Calculated properties

| crystal | space group | system | functional | remark | result | lab value |
|---|---|---|---|---|---|---|
| MgLaSn2 | I-42m | Cd substituting for Mg, 1 in 8 | PET-OMat-S (machine-learned potential) | - | ΔE_sub 0.21 eV | - |
| Hg₂Rh | P4/mmm | cadmium atom occupying a mercury lattice site, 1 in 16 | TM | - | density of states within about 0.4 eV of the Fermi energy 0.419 states/eV per atom | - |
| NaCsSb | I4/mmm | - | PBEsol | - | compression modulus 14 GPa | - |
| ordered Ba₀.₂₅Sr₀.₇₅S(110) surface | P4/mmm | 6.1 Å film | PBEsol | - | theoretical Eg^dir 2.337 eV | - |
| Al₆Au₅Ag₃ | Amm2 | - | mBEEF | - | theoretical electronic band gap 0.00 eV | - |
| ordered Ta₀.₇₅Nb₀.₂₅Se₀.₂₅S₂.₇₅ | Pm | - | rev-vdW-DF2 | - | density of states within about 0.4 eV of the Fermi energy 0.229 states/eV per atom; enthalpy of mixing ΔH_mix from the Pm end members Ta₄SeS₁₁ and Nb₄SeS₁₁ -0.286 meV/atom | - |
| TiHf2NbO8 | Pmm2 | - | r²SCAN | - | density of states within about 0.4 eV of the Fermi energy 0.135 states/eV per atom | - |
| Ir₄In₂CaGe₄(001) surface | I-42m | 13.1 Å film | PET-OMAD-S (machine-learned potential) | - | surface energy per unit area 1.63 J/m^2 | - |
| In2Al2AsSb3 | Pm | - | HSE06 | - | theoretical largest Eg near the Fermi energy 0.381 eV; theoretical E_gap (HOMO-LUMO) 0.381 eV | - |
| Rh₈Ta(110) surface | I4/mmm | 11.4 Å film | PET-OMat-S (machine-learned potential) | - | surface energy per unit area 2.20 J/m^2 | - |
| BiMnO3 | Pnma | (100) surface, 5.6 Å film | PBEsol | - | magnetization M 0.80 μB/atom | - |
| LaPdTl | P31m | - | r²SCAN | - | density of states within about 0.4 eV of the Fermi energy 0.618 states/eV per atom | - |
| Ni2P2O7 | C2/m | (110) surface, 14.9 Å film | r²SCAN | not the ground state | surface energy per unit area 0.59 J/m^2 | - |
| hexagonal GaInO₃ | P6₃/mmc | ruthenium atom occupying a gallium lattice site, 1 in 6 | PBEsol | doubtful | theoretical largest Eg near the Fermi energy 1.109 eV | undoped GaInO3 (β-Ga2O3 type, C2/m): band gap 3.3 eV (approximate) |
| ordered Cd₀.₂₅Hg₀.₇₅S₀.₅Te₀.₅ | Amm2 | - | HSE06 | - | cell volume per atom 30.4 Å³ per atom | - |
| Pd₂LaSbP(100) surface | P4/nmm | 6.7 Å film | r2SCAN+SOC | - | workfunction 4.07 eV | - |
| SrZnOTe | P63mc | (11-20) surface, 4.2 Å film | HSE06 | - | E_vac − E_VBM 5.56 eV | - |
| Cs3CuF6 | P-1 | neutral Cs vacancy (8-fold site), 30-atom cell | r²SCAN | - | theoretical largest Eg near the Fermi energy 4.508 eV; theoretical E_gap (HOMO-LUMO) 0.000 eV | - |
| Zn₅La₄Ca(110) surface | P4/mmm | 7.8 Å film | r2SCAN+SOC | - | density of states within about 0.2 eV of the Fermi energy 0.859 states/eV per atom | - |
| ZnCaSbH | R3m | - | LC-ωPBE | - | theoretical largest Eg near the Fermi energy 4.938 eV; theoretical E_gap (HOMO-LUMO) 4.938 eV | - |
| Nb₂SnBaO₈(100) surface | C2/m | 9.0 Å film | HSE06 | - | EA 4.10 eV | - |
| InAuNi₄ | F-43m | neutral vacant indium site, 24-atom cell, from the pure elements | r2SCAN+rVV10 | not the ground state; doubtful | energy of formation 2.51 eV | - |
| Ga₄Rh₂IrSr | R-3m | - | HSE06 | - | density of states within about 0.2 eV of the Fermi energy 0.325 states/eV per atom | - |
| ordered Zr₀.₂₅Ti₁.₇₅C | Pm | neutral vacant carbon site (site 2 of 3), 36-atom cell | LDA | - | density of states within about 0.4 eV of the Fermi energy 0.742 states/eV per atom | - |
| IrTaHf₂ | P4/mmm | - | SevenNet-l3i5 (machine-learned potential) | doubtful: it relaxed to a cell whose proportions differ from the given one's by over 8%; without LO-TO splitting | ω_max(Γ) 158 1/cm | - |
| ordered W₀.₇₅Mo₀.₂₅SSe₀.₅Te₀.₅ | P3m1 | neutral selenium antisite on the sulfur site (site 3 of 4), 48-atom cell, from the pure elements | PBEsol | doubtful: it includes the strain energy of another functional's geometry | energy of formation 0.48 eV | - |
| NiV₇ | Im-3m | neutral vacant vanadium site (next to 2 Ni and 6 V), 32-atom cell, Ni-rich | HSE06 | doubtful: it includes the strain energy of another functional's geometry | energy of formation 2.76 eV | - |
| indium orthovanadate | I4₁/a | - | r²SCAN | - | shear modulus (VRH average) 42.71 GPa; isotropic Young's modulus in the Voigt–Reuss–Hill (VRH) scheme 118.0 GPa; stiffness matrix element C11 283.2 GPa; stiffness matrix element C12 154.7 GPa; stiffness matrix element C13 121.4 GPa; stiffness matrix element C33 187.2 GPa | - |
| InAuTe₂ | Pccm | nanosheet, 2 layers | rVV10 | - | EA 4.56 eV | - |
| Mo₅VTa₆C₂N₆ | Cm | close pair | r2SCAN+D3(BJ)-ATM | - | density of states within about 0.4 eV of the Fermi energy 0.429 states/eV per atom | - |
| Y6RuI10 | P-1 | - | CAM-B3LYP | doubtful | theoretical largest Eg near the Fermi energy 3.401 eV | - |
| VSe₂H | R3m | nanosheet, 5 layers | LDA | - | theoretical electronic band gap 0.83 eV | - |